Calculated properties

Ga₂AlP₂Bi (space group Imm2) by BEEF-vdW => DOS within ~0.2 eV of EF 0.024 states/eV per atom
CaLa₃ (space group P-6m2), on the lattice of CaY3 by HSE12s => DOS within ~0.2 eV of EF 1.321 states/eV per atom
Ta₂CoAl₃ (space group R-3m) by DFT-r2SCAN => DOS within ~0.2 eV of EF 0.752 states/eV per atom, directionally averaged bare plasma frequency 3.385 eV, basal-plane Drude plasma energy ħω_p 3.291 eV, ⟨ρλ⟩ (orientational average) 14.23 10⁻¹⁶ Ω m², in-plane ρλ product 15.08 10⁻¹⁶ Ω m², ρ0 × λ (∥ c) 12.80 10⁻¹⁶ Ω m²
HfZrC (space group P3m1) by DFT (LDA) => DOS within ~0.2 eV of EF 0.637 states/eV per atom, Fermi velocity averaged over the Fermi surface 3.060 10⁵ m/s
cubic Laves phase NdIr₂ by rMS-RPBEl => DOS within ~0.2 eV of EF 1.786 states/eV per atom, DOS spin polarization near EF 73.83 %, largest single-site spin moment (m_max) 2.933 Bohr magnetons
Ni₅CuAl₄ (space group P4/mmm) by DFT-PBEsol => DOS within ~0.2 eV of EF 0.462 states/eV per atom
Ti₆P (space group P-31m) by DFT-r2SCAN => DOS within ~0.2 eV of EF 0.580 states/eV per atom
Sb3Al2PAs4 (space group R3m) by DFT-HSE06 => DOS within ~0.2 eV of EF 0.274 states/eV per atom
BAl₃N₃Sb (space group P3m1) by rVV10 => DOS within ~0.2 eV of EF 0.163 states/eV per atom, elastic modulus C11 220.8 GPa, elastic modulus C12 67.51 GPa, elastic modulus C13 13.43 GPa, elastic modulus C33 81.69 GPa, elastic modulus C44 -11.57 GPa
Pd₂NiRu₅ (space group I4/mmm) by MS0 => DOS within ~0.2 eV of EF 1.192 states/eV per atom
Y₂C (space group P6₃/mmc) by DFT (LDA) => DOS within ~0.2 eV of EF 1.034 states/eV per atom
Sr₂PtAl (space group R3m), -1% uniaxial strain along [11-20] by BEEF-vdW => DOS within ~0.2 eV of EF 0.847 states/eV per atom, Fermi velocity averaged over the Fermi surface 4.080 10⁵ m/s, strain-induced change in total energy 0.280 meV atom⁻¹, σ_uniaxial (tensile > 0) -0.205 GPa
rock-salt LaO, -3% biaxial strain in the (001) plane by HISS+SOC => DOS within ~0.2 eV of EF 0.377 states/eV per atom, Fermi velocity averaged over the Fermi surface 9.432 10⁵ m/s
WC-type HfS by DFT-PBEsol => DOS within ~0.2 eV of EF 0.074 states/eV per atom
ordered MgZr₀.₅Ti₀.₅ (space group P4mm) by rev-vdW-DF2 => DOS within ~0.2 eV of EF 0.673 states/eV per atom, Fermi velocity averaged over the Fermi surface 3.371 10⁵ m/s
HfTiIn (space group P4/nmm), on the lattice of HfZrIn by r2SCAN+SOC => DOS within ~0.2 eV of EF 0.967 states/eV per atom